Calculated properties

[DFT-HSE06] Si vacancy with extra H near the interface of a-SiO2 deposited on a-InGaZnO4, d_int = 1.8 Å (in a-SiO2, from interface #1) (remark: one site in one model; includes a wider rearrangement of the stack; an unsure charge correction; the passivant doesn't stay bonded at the defect; the defect moves or rebonds away from this site; not checked against measurements): binding energy (positive if bound) relative to interstitial H 4.1 Å into the amorphous SiO2 (Fermi level at the CBM of amorphous InGaZnO4) = 2.46 eV
[LAK on r2SCAN geometries] amorphous In-Ga-Zn oxide (In:Ga:Zn = 5:1:6), Zn atom (bonded to 4 O; 3.82 Å from the defect) at an O vacancy (charge +2; the missing O was bonded to 2 In and 2 Zn; nearest metals Zn at 2.1 Å, In at 2.2 Å, In at 2.6 Å, Zn at 2.8 Å and Zn at 3.1 Å) (remark: such values missed their lab check; a learned potential made the glass): quadrupole coupling C_Q of ⁶⁷Zn = -11.0 MHz
[r2SCAN+rVV10] an α-In2Se3-type monolayer of GaInSe3 (Se-Ga-Se-In-Se from the bottom), the polar form is the one with its fourfold metal below, uniform polarization reversal at fixed lattice, starting with the fourfold metal below and sixfold above, s is the path length over all atoms (remark: not checked against measurements): electrostatic potential step at s = 0.33 Å (vacuum above minus below) = -1.40 V, electrostatic potential step at s = 0.67 Å (vacuum above minus below) = -1.33 V, electrostatic potential step at s = 1 Å (vacuum above minus below) = -1.24 V, electrostatic potential step at s = 1.34 Å (vacuum above minus below) = -1.11 V, electrostatic potential step at s = 1.68 Å (vacuum above minus below) = -0.92 V, electrostatic potential step at s = 1.97 Å (vacuum above minus below) = -0.72 V
[DFT-HSE06] wurtzite GaN [P63mc], Au on Ga's site, charge +1, spin 3/2, about C3v symmetry, nucleus: Au with 4 N at 2.12 Å, part of the defect and with the most spin: net spin on the atom (in its Voronoi cell) = 0.798 electrons, net s spin on the atom (in its PAW sphere) = -0.046 electrons, net p spin on the atom (in its PAW sphere) = 0.151 electrons, net d spin on the atom (in its PAW sphere) = 0.642 electrons
[PBEsol on HSE06 geometries] beta-gallium sesquioxide, vacancy–calcium complex (VO–CaGa), charge 0, spin 1/2, on the O site with 3 Ga at a mean 1.91 Å and the Ga site with 6 O at a mean 2.00 Å, about C1 symmetry, nucleus: O with 3 Ga at 1.83 to 1.96 Å, 3.26 Å from the atom with the most spin (remark: this charge is never the stable one): isotropic ¹⁷O hyperfine coupling a = -15.5 MHz, axial ¹⁷O hyperfine coupling b (A∥ = a + 2b) = -1.85 MHz, quadrupole coupling eQVzz/h of ¹⁷O = 4.73 MHz, net spin on the atom (in its Voronoi cell) = 0.023 electrons
[r2SCAN on HSE06 geometries] aluminium nitride, substitutional gold on the aluminum site (AuAl), charge 0, spin 1, about C1 symmetry, nucleus: N with 3 Al at 1.86 to 1.89 Å and 1 Au at 2.18 Å, 2.18 Å from the atom with the most spin: quadrupole coupling eQVzz/h of ¹⁴N = 4.02 MHz, net spin on the atom (in its Voronoi cell) = 0.389 electrons
[r2SCAN+rVV10] atomic Cr on a single SnS2 sheet (1T polytype, isolated adatom) (remark: this method missed its lab check on barriers; may depend on the cell and k-mesh): hopping diffusion barrier in the easiest direction = 1.249 eV
[PBEsol ΔSCF on HSE06 geometries] Hf0.5Zr0.5O2 on Si(001) with an interfacial SiO2 layer, O atom (bonded to 3 Zr at 2.04 to 2.48 Å and 1 Hf at 2.07 Å; 0.2 Å from the defect's centre; 2.7 Å into the amorphous Hf0.5Zr0.5O2 from the SiO2/Hf0.5Zr0.5O2 interface nearest the channel's lower face) at an O vacancy (charge +2; 2.8 Å into the amorphous Hf0.5Zr0.5O2 from the SiO2/Hf0.5Zr0.5O2 interface nearest the channel's lower face) in a stack (remark: atoms' shifts narrowly missed their lab check; one small model of the interface; atoms move off their sites; the defect has rebonded away from its first site; a final state kept from drawing electrons into an empty level; without the defect, a final state kept from drawing electrons into an empty level): core-level O 1s binding-energy shift (relative to the same atom without the defect) = 1.06 eV, initial-state part of the O 1s shift (relative to the same atom without the defect) = 1.02 eV, final-state (screening) part of the O 1s shift (relative to the same atom without the defect) = 0.04 eV
[optB88-vdW//rev-vdW-DF2] Pt(cyclo[C(CH2)CHCHCHCH]) adsorbed on Pt(111) (remark: the same calculation in rev-vdW-DF2 missed its lab check; an adsorbate's ring lies on the surface, and has nearly left its metal): formation energy (against Pt(s), CH4(g) and H2(g)) = 5.80 eV
[DFT-r2SCAN] amorphous mixed oxide of indium, gallium and zinc in the atomic proportions 2:1:3, O atom (bonded to 1 In, 1 Ga and 2 Zn; 3.90 Å from the defect) at interstitial H (charge +1; as a hydroxyl; nearest metals In at 2.5 Å, In at 2.6 Å, Ga at 2.6 Å, Zn at 2.7 Å and In at 2.7 Å) (remark: not checked against measurements; a learned potential made the glass; without the cell's charged background, about 0.2 eV higher per unit of positive charge; with the core hole its sign may differ): initial-state O 1s binding-energy shift (relative to its element's mean in the defect-free film) = 0.41 eV, initial-state O 1s binding-energy shift (relative to the same atom without the defect) = 0.20 eV
[DFT-r2SCAN] amorphous In-Zn-O with In:Zn = 1:5, O atom (bonded to 1 In and 3 Zn; 2.79 Å from the defect) at interstitial H (charge -1; as H on metal; nearest metals Zn at 1.7 Å, Zn at 1.8 Å, Zn at 2.2 Å, Zn at 2.7 Å and Zn at 2.7 Å) (remark: such values missed their lab check; a learned potential made the glass; usually not the lowest form at this charge): quadrupole coupling C_Q of ¹⁷O = 1.31 MHz, field-gradient asymmetry η = 0.64
[optB88-vdW//rev-vdW-DF2] CH2C(O)CHCCH(ads) → CH2C(O)CHCC(ads) + H(ads) on RuAl(110) with mixed Al/Ru termination (remark: not checked against measurements): reaction energy (each species adsorbed separately) = -0.11 eV
[PBEsol on r2SCAN geometries] titanium monosilicide [Pnma, no. 62], substitutional gold on the titanium site (AuTi), Δμ_i ≤ 0 and vacancy E_f ≥ 0 as the only bounds on the rich limits, no limits from other compounds (remark: not checked against measurements): solution energy (Ti-rich, Au from bulk Au) = 3.22 eV, solution energy (Si-rich, Au from bulk Au) = 1.51 eV
[RPBE//rev-vdW-DF2] atomic I adsorbed on Si-terminated PtSi(011) (axes b < a < c) precovered with 3.8 CH3 per nm², 1.58 nm² cell (remark: the same calculation in rev-vdW-DF2 missed its lab check on clean surfaces): adsorption energy (negative if bound) = -2.33 eV, change in adsorption energy from the clean surface (positive if weaker) = -0.02 eV
[B2GP-PLYP-D3(BJ)//ωB97X-D3(BJ)] gas-phase dissociation La(SiMe3)Cl2 → La(SiMe3)Cl + Cl (remark: not checked against measurements): bond dissociation energy at 0 K = 5.43 eV
[TASK] O vacancy near the interface of SiO2 on Si3N4 (model 2), site in the amorphous SiO2 film, 0.6 Å off interface 1, CN = 2 (Si) (remark: one site in one model; one charge is only metastable; the same calculation in HSE06 missed its lab check): transition level above valence band of amorphous Si3N4 (-1/-2) = 4.58 eV
[DFT-HSE06] interstitial H in amorphous In-Al oxide (In:Al = 2:1), Fermi level at the conduction band minimum, against ½H2 (remark: a learned potential made the glass; not checked against measurements): standard deviation over sites of the formation energy (charge +1) = 0.17 eV, standard deviation over sites of the formation energy (charge -1, counting only the hydride at -1) = 0.24 eV
[r2SCAN + one-dimensional multiphonon theory with HSE06 coupling] rutile titanium(IV) oxide, substitutional platinum on the titanium site (PtTi), N↑ − N↓ equivalent to 1 μB at q = +1 and 0 μB at q = 0 (remark: depends on the cell's size; the host also self-traps holes; such values missed their lab check badly, and real capture can be far faster): direct multiphonon capture cross-section at 300 K (hole capture at charge 0) = 2.4e-15 cm²
[HSE06 on r2SCAN+rVV10 geometries] a bilayer of MoSSe (S-Mo-Se from the bottom) on MoSSe (Se-Mo-S from the bottom) in AbA BcB stacking, at -2% biaxial strain, sites lettered from the bottom, anions in capitals (remark: not checked against measurements): calculated band gap = 1.69 eV
[PBEsol on HSE06 geometries] monoclinic zirconium(IV) oxide [P21/c, no. 14], vacancy–aluminum complex (VO–AlZr), charge +2, spin 1/2, on the O site with 3 Zr at a mean 2.09 Å, about C1 symmetry, nucleus: O with 1 Al at 1.85 Å and 2 Zr at 2.09 to 2.20 Å, 2.38 Å from the atom with the most spin: isotropic ¹⁷O hyperfine coupling a = -27.3 MHz, axial ¹⁷O hyperfine coupling b (A∥ = a + 2b) = -26.8 MHz, quadrupole coupling eQVzz/h of ¹⁷O = -3.14 MHz, net spin on the atom (in its Voronoi cell) = 0.173 electrons
[r2SCAN on PBEsol geometries] copper dialuminide [I4/mcm, no. 140], sulfur atoms randomly occupying aluminum lattice sites, Al-site fraction 9%, overall site fraction 6.2/100 (remark: many defects may have changed form on relaxing): density of states at the Fermi level = 0.28 states/(eV atom)
[RPBE] diffusion of the interstitial B along the coincidence interface of C54 TiSi2(001) with Si-terminated 3C-SiC(111), lattice-matched with 3:7 surface cells at a relative rotation of 10.7°, SiC lattice strained 1.6% and 1%, lattice parameters ordered a < b < c (remark: the same calculation in r2SCAN missed its lab check; an idealized interface): segregation energy from the same defect in bulk TiSi2 (negative if bound) = -0.44 eV
[DFT-r2SCAN] dipalladium silicide [P-62m, no. 189], lithium diffusing by the vacancy mechanism, occupying the Pd lattice site, associated with a missing Pd atom: Bader charge of Li (at the transition state) = 0.87 e, magnetic moment of Li (at the transition state) = 0 μB, relaxation volume (at the transition state) = 5.1 Å³, shortest Li-Si distance (at the transition state) = 2.64 Å, shortest Li-Pd distance (at the transition state) = 2.73 Å
[r2SCAN-D4/SMD//B3LYP-D4 with 12 explicit outer waters] the aqueous equilibrium [Sn(H2O)5]²⁺ + I⁻ ⇌ [SnI(H2O)5]⁺ (remark: the same calculation in ωB97M-V/SMD missed its lab check; the method's mean absolute error on like measurements is 2.9 log units): log10 of the binding constant at 25 °C = -4.2